First-principles data

CaAl2S4 (P-42m) was studied in mTASK (remark: doubtful), where its directionally averaged hole effective mass (harmonic mean) equals 1.258 mₑ.

tetragonal ZnAl6SiN8 (P-42m, no. 111) was studied in DFT-PBEsol (remark: doubtful), where its directionally averaged hole effective mass (harmonic mean) equals 1.088 mₑ.

Within DFT-r2SCAN, BaPdS2O6 (C2/c) is found to have a directionally averaged hole effective mass (harmonic mean) of 1.987 mₑ.

Within GLLB-SC, Mg3PCl3 (Pm-3m) (remark: doubtful) is found to have a directionally averaged hole effective mass (harmonic mean) of 0.773 mₑ.

Within r²SCAN+rVV10, cubic Mg6NPAs2 (Fm-3m, no. 225) is found to have a directionally averaged hole effective mass (harmonic mean) of 0.221 mₑ.

Within DFT-HSE06, Fr6S2IBr (P-6m2) (remark: doubtful) is found to have a directionally averaged hole effective mass (harmonic mean) of 5.137 mₑ.

CuInSiSe4 (I-4) was studied in OFR2, where its directionally averaged hole effective mass (harmonic mean) equals 0.386 mₑ.

Within DFT-PBEsol, Cs2Na2Mg4SbAs3 (I4mm) is found to have a directionally averaged hole effective mass (harmonic mean) of 0.525 mₑ, a shear modulus (VRH average) of 10.39 GPa, a Young's modulus E in the Hill approximation of 26.57 GPa, a highest phonon frequency at q = 0 for the cell used in the calculation of 327.6 cm^-1, a formation energy referenced to the P4mm phases of CsNaMg2Sb2 and CsNaMg2As2 of -4.590 meV atom⁻¹ and an isotropic Poisson ratio (VRH) of 0.278.

Within DFT-r2SCAN, MgZn2F6 (P-31m) is found to have a directionally averaged hole effective mass (harmonic mean) of 2.236 mₑ.

Within optB88-vdW, AuAsO4 (I-4) is found to have a directionally averaged hole effective mass (harmonic mean) of 3.468 mₑ.

Within LDA+U, trigonal W2CrSe4Te2 (P3m1, no. 156) (remark: not the ground state; doubtful) is found to have a directionally averaged hole effective mass (harmonic mean) of 1.602 mₑ.

orthorhombic ordered AlAs0.6Sb0.4 (Imm2, no. 44) was studied in TM, where its directionally averaged hole effective mass (harmonic mean) equals 0.320 mₑ.

Within DFT (LDA), AgGaCl4 (I-4) (remark: doubtful: it relaxed to a cell whose proportions differ from the given one's by over 8%) is found to have a directionally averaged hole effective mass (harmonic mean) of 1.626 mₑ.

K4Li4SeSTe2 (I4mm) was studied in SCAN (remark: doubtful), where its directionally averaged hole effective mass (harmonic mean) equals 0.812 mₑ.

monoclinic ordered HfSnSe2.5S1.5 (Cm, no. 8) was studied in r²SCAN+D3(BJ), where its directionally averaged hole effective mass (harmonic mean) equals 0.366 mₑ, its highest phonon frequency at q = 0 for the cell used in the calculation equals 314.3 cm^-1 and its formation energy referenced to the P3m1 phases of HfSnS4 and HfSnSe4 equals -3.950 meV atom⁻¹.

Within DFT-HSE06, Sn5GeS2Se2Te2 (Cm) is found to have a directionally averaged hole effective mass (harmonic mean) of 0.105 mₑ.

monoclinic Ba2CuAgCd2S5 (Cm, no. 8) was studied in r²SCAN+D4, where its directionally averaged hole effective mass (harmonic mean) equals 0.941 mₑ and its formation energy referenced to the C2/m phases of Ba2Cu2Cd2S5 and Ba2Ag2Cd2S5 equals 1.038 meV atom⁻¹.

rhombohedral calcium cadmium oxide CaCdO2 (R-3m, no. 166) was studied in vdW-DF-cx, where its directionally averaged hole effective mass (harmonic mean) equals 0.792 mₑ.

Within revTPSS, La3Au3Bi2SbH3 (R3) (remark: doubtful: the gap is so narrow that the bands may be inverted) is found to have a directionally averaged hole effective mass (harmonic mean) of 0.121 mₑ.

triclinic CuAgCdSnS2Se2 (P1, no. 1) was studied in HISS, where its directionally averaged hole effective mass (harmonic mean) equals 0.366 mₑ.

Within rVV10, triclinic NaGaP2Se3S3 (P1, no. 1) is found to have a directionally averaged hole effective mass (harmonic mean) of 1.128 mₑ, a shear modulus (VRH average) of 13.62 GPa, a Young's modulus E in the Hill approximation of 34.84 GPa and an isotropic Poisson ratio (VRH) of 0.279.

rhombohedral ordered Hg0.8Zn0.2S0.8Se0.2 (R3m, no. 160) was studied in TASK, where its directionally averaged hole effective mass (harmonic mean) equals 0.188 mₑ.

InGaAl2SbAs3 (Cm) was studied in DFT-PBEsol (remark: doubtful: the gap is so narrow that the bands may be inverted), where its directionally averaged hole effective mass (harmonic mean) equals 0.078 mₑ.

Within BEEF-vdW, Ga3BP4 (R3m) is found to have a directionally averaged hole effective mass (harmonic mean) of 0.229 mₑ, a shear modulus (VRH average) of 57.90 GPa, a Young's modulus E in the Hill approximation of 142.1 GPa, a C11 of 159.9 GPa and a C12 of 50.21 GPa.